Calculated properties

Task: estimate the PBE result for Co2 Pd1 in P-6m2.
Answer: near-Fermi-level density of states (DOS, window half-width ≈ 0.4 eV) 0.975 states/eV per atom, spin polarization ratio near the Fermi energy -67.00 % and highest spin magnetic moment among all atomic sites 1.911 Bohr magnetons

Task: estimate the r2SCAN result for Cd1 Fe2 O6 Sr3 in C2/m.
Answer: near-Fermi-level density of states (DOS, window half-width ≈ 0.4 eV) 0.158 states/eV per atom, spin polarization ratio near the Fermi energy -17.54 % and highest spin magnetic moment among all atomic sites 3.466 Bohr magnetons